PBEsol ΔSCF on r²SCAN+rVV10 geometries predicts that an In atom (in C6H15InN; bonded to 2 C, and to 2 O of the surface) of the adsorbed product of the step O-H* + InMe2(dmp) → O-InMe(dmp)* + CH4 (dmp = 3-dimethylaminopropyl) on hydroxylated (0001) surface of wurtzite ZnO with 5.6 bridging OH groups per nm² (surface coverage 0.92 nm⁻²) (remark: its lab check passed, but had no case like this; the slab has an unscreened polarization field; the slab's own field lowers the top's lines by roughly 0.2 eV against the substrate's; its calibration, in a metal, may not carry over; the product may have lower forms) has an In 3d5/2 binding energy (referenced to the vacuum level of the adsorbate-free surface, calibrated to one measured line) of 447.35 eV.